formula  space group  case  theory  remark  result
am-In₂O₃  -  O atom (bonded to 4 In at 2.15 to 2.28 Å), defect-free, melt-quenched sample 4  r2SCAN with semicore states  such values missed their lab check; a learned potential made the glass  C_Q (e²qQ/h) of ¹⁷O 1.98 MHz
aqueous [MgCl(OH)(H2O)4]  -  octahedral, singlet  ωB97M-V/SMD//B3LYP-D4 with 12 explicit outer waters  -  total IAO charge on the outer water molecules -0.05 e
the reaction CH3CH2C(O)CCHC* → CH3CHC(O)CCHC* + H* on Mo(110)  -  -  harmonic transition-state theory on RPBE//rev-vdW-DF2  -  base-10 logarithm of the forward reaction rate constant in s⁻¹ at 200 °C 5.2; base-10 logarithm of the forward reaction rate constant in s⁻¹ at 300 °C 6.5; base-10 logarithm of the forward reaction rate constant in s⁻¹ at 400 °C 7.4; log10 of the reverse rate constant in s⁻¹ at 300 °C, per site at unit coverages 5.8
surface-bound Ni(CH₃N(CH₃)CH₂C(CH₃)O) on the aluminum/nickel-terminated (110) facet of NiAl  -  -  optB88-vdW//rev-vdW-DF2  the same calculation in rev-vdW-DF2 missed its lab check  formation energy referenced to solid Ni and gas-phase CH₄, H₂O, NH₃ and H₂ 4.27 eV
α-quartz silicon(IV) oxide  -  C_{Si}-Zr_{Si}, charge 0, C1 symmetry, local vibrational mode: the 5th highest of 5, mostly of atoms other than the defect's C, in a phonon gap  DFT (r2SCAN)  its lab check passed, but had no case like this; the structure may be metastable in r2SCAN; may lie within the host's longitudinal optical band  ¹²C→¹³C isotope shift of the harmonic frequency for the defect's C atom -3.0 cm⁻¹
gas-phase conversion of Co(CH₂CHCH₂)(CO)₃ to Co(SiHCl₂)(CO)₃ via silylation by SiH₂Cl₂ with release of CH₃CHCH₂  -  -  ωB97M-V//ωB97X-D3(BJ)  not checked against measurements; part of the path wasn't followed, so the barrier may be higher  enthalpy barrier at 298 K with respect to the free reactants on the singlet potential energy surface 69.8 kJ/mol
a-InGaZnO₄ at a low density of 4.75 g/cm³  -  11 non-hydroxyl O atoms (those within 4 Å of the defect) at interstitial H (charge -1; as a hydroxyl; nearest metals Ga at 2.3 Å, Zn at 2.4 Å, In at 2.6 Å, Zn at 2.9 Å and In at 3.0 Å)  DFT (r2SCAN)  not checked against measurements; a learned potential made the glass; metals trap two of the electrons, and in HSE06 such forms are almost never as stable as charge +1; without the cell's charged background, about 0.2 eV higher per unit of positive charge  mean O 1s ΔBE (initial state, same atoms, defective minus defect-free) -0.16 eV
wurtzite InN  P63mc  Mg on In's site, charge -1, no free-carrier scattering, 1e20 defects/cm³, averaged over directions  PBEsol (partly with r2SCAN force constants) + T-matrix and Boltzmann transport  the same calculation in r2SCAN missed its lab check on dopants that give free carriers; the host's gap nearly or wholly closes in this functional  lattice thermal conductivity at room temperature with defect scattering from the mass difference only 68.3 W/m·K
amorphous indium-zinc oxide (1:2 In:Zn)  -  In atom (neighbours O at 2.14, 2.16, 2.17, 2.18, 2.22 and 2.28 Å; nearest metal Zn at 3.12 Å; 5.46 Å from the defect) at an O vacancy holding one H (charge 0; as H on metal; the missing O was bonded to 1 In and 3 Zn; nearest metals Zn at 2.0 Å, Zn at 2.2 Å, Zn at 2.3 Å, In at 2.4 Å and Zn at 2.7 Å)  HSE06 on r2SCAN geometries  not checked against measurements; a learned potential made the glass; it may ionize in a larger cell; this method's Ga and In couplings were 30 to 70% too small in two measured radicals; the isotropic part lacks core polarization; this form is never the stable one in HSE06  ¹¹⁵In isotropic hyperfine coupling constant 26.2 MHz; A_min(¹¹⁵In) (hyperfine principal value of smallest magnitude) 25.4 MHz; intermediate-magnitude principal value of the ¹¹⁵In hyperfine tensor 25.7 MHz; largest-magnitude principal value of the ¹¹⁵In hyperfine tensor 27.5 MHz
gas-phase dissociative electron attachment e⁻ + Si(OH)(OtBu)2 → Si(OtBu)2 + OH⁻  -  -  ωB97M-V//ωB97X-D3(BJ)  not checked against measurements  0 K thermochemical limit for the reaction 1.57 eV
amorphous In-Ga-Zn-O (In:Ga:Zn = 1:1:4)  -  O atom (bonded to 3 Zn; to 1 In and 3 Zn without the defect; 2.39 Å from the defect) at interstitial H (charge -1; as a hydroxyl; nearest metals In at 2.4 Å, Zn at 2.5 Å, In at 2.6 Å, Zn at 2.6 Å and Ga at 3.5 Å)  HSE06 on r2SCAN geometries  such values missed their lab check; a learned potential made the glass; it may ionize in a larger cell; metals trap two of the electrons, and in HSE06 such forms are almost never as stable as charge +1; the sign means little, as η is near 1  C_Q (e²qQ/h) of ¹⁷O 2.39 MHz
SiBr₃Cl(ads) → SiBr₃(ads) + Cl(ads) on Si-terminated TaSi₂(101̄2)  -  -  RPBE//rev-vdW-DF2  only an estimate, as no saddle converged; the reactant is unbound in this method, so this means little  barrier height from the adsorbed reactant to the transition state 1.00 eV
near-interfacial H_i defect in an a-Al₂O₃/a-InGa₃Zn₂O₈ stack  -  0.6 Å inside a-InGa₃Zn₂O₈ from interface 1, coordinated by 1 O (q = +1) or 1 Zn (q = -1)  hybrid DFT (HSE06)  one site in one model; this method missed its lab check  effective correlation energy U_eff at charge state 0 -3.84 eV
(101̄0) surface of β-Si₃N₄ with NH₂ and NH coverages of 4.5 and 4.5 nm⁻²  -  -  HSE06 ΔSCF on r2SCAN+rVV10 geometries  its lab check passed, but had no case like this  Si 2p3/2 core-level binding energy of an interior atom about 4 Å below the surface (relative to vacuum, calibrated against one experimental peak) 105.59 eV; N 1s core-level binding energy of an interior atom about 4 Å below the surface (relative to vacuum, calibrated against one experimental peak) 401.40 eV
undercoordinated C atom with three Si neighbours near the interface of 4H-SiC/SiO₂ on the polar faces of the 4H-SiC  -  0.8 Å into the 4H-SiC from interface 2, the C face, (000-1), of 4H-SiC against SiO2, total charge 0, reaction: C-H + H2O → C-OH + H2  r2SCAN+rVV10 + transition-state theory with a kT/h prefactor  one path at one site in one model; the reactants have a lower arrangement; not checked against measurements  log10 of the forward rate constant (s⁻¹) from the ZPE-corrected barrier at 125 °C -60.5; log10 of the forward rate constant (s⁻¹) from the ZPE-corrected barrier at 400 °C -30.3
interstitial H in amorphous In-Ga-Zn oxide (In:Ga:Zn = 5:1:6)  -  162-atom sample no. 1  r2SCAN + transition-state theory  a learned potential made the glass; the activation energy is too high, to judge by measurements  activation energy of the defect diffusion coefficient, charge +1, 100–400 °C 1.07 eV; Arrhenius pre-exponential of the diffusivity as log10(D0 in cm²/s), q = +1, T = 100–400 °C -1.4